Computed values

hybrid DFT (HSE06) gives an ultrathin sheet of MnPd2O6 (P-31m) (1 ML) a calculated energy gap of 3.26 eV. optB86b-vdW predicts that Zr3Hf3Ge2P (P-62m) (remark: doubtful: it includes the strain energy of another functional's geometry) has a ΔEf of -0.89 eV atom⁻¹. DFT (r2SCAN) gives the (100) surface of Rb2NaHgF6 (I4/m) (12.3 Å film) an E_surf of 0.39 J m-2. hybrid DFT (HSE06) gives a (1 1 0) slab of MnP-type PdGe (7.6 Å thick) (remark: doubtful: it includes the strain energy of another functional's geometry) an E_surf of 1.27 J m-2.